First-principles data

La3ScCo4Ge2Si2 [I4mm] by DFT (r2SCAN) → θ_D^el 298.1 K
Ag2Te3 [Immm, #71], (001) surface, film thickness 14.9 Å by r²SCAN+SOC → work function φ 5.09 eV
chromium antimony trisulfide [Pnma, #62], (001) surface, film thickness 18.8 Å by DFT (PBEsol) → ionization potential 4.79 eV
ordered CuIn0.5Ga0.5SeTe [C2, #5], (100) surface, film thickness 8.8 Å by DFT (PBEsol) → surface formation energy 0.62 J m⁻²
In2S2Se [R-3m], sheet, 2 layers by r²SCAN+D4 (remark: doubtful: the cells may differ in a second way, such as a distortion that only some of them made, so their differences needn't come from the stated change) → hole conductivity effective mass (directional harmonic mean) 1.077 m_0
Ga2AlAsSe3 [Cm, #8], Hg at the Al position (Hg_Al), 1 of 6 replaced by r²SCAN+D3(BJ)-ATM (remark: doubtful) → total magnetic moment per cell 0.250 μ_B, highest spin moment of any atom 0.049 μ_B
ordered In0.625Ga0.375As0.625Sb0.375 [Cm, #8], neutral native In interstitial (In_i), 48-atom cell, chemical potentials of the pure elements by SCAN+rVV10 (remark: doubtful: it includes the strain energy of another functional's geometry) → formation energy 1.82 eV
TaRuNi4 [F-43m] by DFT (r2SCAN) → DOS near E_F (about ±0.4 eV) 1.052 states/eV per atom, spin polarisation in the vicinity of the Fermi level -21.46 %, highest spin moment of any atom 0.595 μ_B
ordered HfSe1.2Te0.8 [Cm, #8], sheet, number of layers: 2 by HSE06+D3(BJ) → computed minimum direct band gap 0.406 eV
Ge2Si9C [Cm, #8], neutral Si monovacancy (V_Si) (site 5 of 5), 36-atom cell, chemical potentials of the pure elements by PET-OMAD-S (machine-learned potential) → formation energy 2.02 eV
D019 Ti3In, Nb at the In position (Nb_In), 1 of 6 replaced by DFT (r2SCAN) → ΔE_sub 1.27 eV
Sn4PtSe10 [P-3m1, #164], neutral native Se interstitial (Se_i), 45-atom cell, chemical potentials of the pure elements by DFT (LDA) (remark: doubtful: it includes the strain energy of another functional's geometry) → formation energy 0.43 eV